Simulation summary

1. LaRh4B4 (P42/n): r²SCAN plasma energy 2.33 eV, root mean square (RMS) electron velocity on the Fermi surface 3.08 ×10⁵ m/s, product of electrical resistivity ρ and carrier mean free path λ 29.7 ×10⁻¹⁶ Ω m², lowest plasma frequency ω_p 1.76 eV, ω_p,max 3.19 eV, figure of merit ρλ along the optimal transport axis 17.8 ×10⁻¹⁶ Ω m²
2. Li3ScF6 (P-3c1): r²SCAN mean Bader charge on lithium atoms 0.92 e, mean Bader charge on scandium atoms 2.25 e, mean Bader charge on fluorine atoms -0.83 e
3. TiRhPdZn intermetallic (#119): r²SCAN occupation n_3d per Zn atom 10, occupied Zn 3d band center relative to the Fermi level -7.41 eV
4. LaTeCl (#62): r2SCAN+rVV10 electric field gradient (EFG) V_zz at chlorine nuclei 3.30 ×10²¹ V/m², EFG asymmetry parameter η at the Cl site 0.24, Cl NQCC (absolute value) 6.51 MHz, position of the highest-frequency peak in the chlorine NQR spectrum 3.29 MHz